Simulation summary

r2SCAN+rVV10 run on glassy silicon calcium oxynitride (Si₀.₆₈Ca₀.₃₂O₀.₅₄₇N₀.₇₅₅) (remark: a learned potential made the glass) finished: mean Born effective charge of calcium = 2.40 e, mean Born effective charge of nitrogen = -2.35 e, mean Born effective charge of oxygen = -1.99 e, mean Born effective charge of silicon = 3.08 e
r2SCAN+rVV10 run on glassy zirconium hafnium oxide (Zr₀.₉Hf₀.₁O₂) (remark: a learned potential made the glass) finished: mean Born effective charge of hafnium = 5.13 e, mean Born effective charge of oxygen = -2.60 e, mean Born effective charge of zirconium = 5.21 e
r2SCAN+rVV10 run on glassy Te₀.₅₂S₀.₃₅Ge₀.₁₃ (remark: a learned potential made the glass) finished: mean Born effective charge of germanium = 2.80 e, mean Born effective charge of sulfur = -1.56 e, mean Born effective charge of tellurium = 0.36 e
r2SCAN+rVV10 run on glassy silicon yttrium aluminum boron oxynitride (Si₀.₄₃Y₀.₂₆Al₀.₂₄B₀.₀₇O₁.₂₄₇N₀.₃₁₂) (remark: a learned potential made the glass) finished: mean Born effective charge of aluminum = 2.73 e, mean Born effective charge of boron = 2.11 e, mean Born effective charge of nitrogen = -2.25 e, mean Born effective charge of oxygen = -1.94 e, mean Born effective charge of silicon = 3.19 e, mean Born effective charge of yttrium = 3.66 e